monoclinic HfO2 [P21/c], Ba on Hf's site next to N on O's site, charge +2, spin 1/2, on the O site with 3 Hf at a mean 2.08 Å, about C1 symmetry, nucleus: Hf with 7 O at 2.06 to 2.23 Å and 1 N at 2.67 Å, 2.67 Å from the atom with the most spin / DD-PBE0 on HSE06 geometries (remark: the isotropic part lacks core polarization) / isotropic hyperfine coupling constant of ¹⁷⁷Hf 10.2 MHz / dipolar ¹⁷⁷Hf hyperfine coupling constant T (A∥ = a_iso + 2T) 2.20 MHz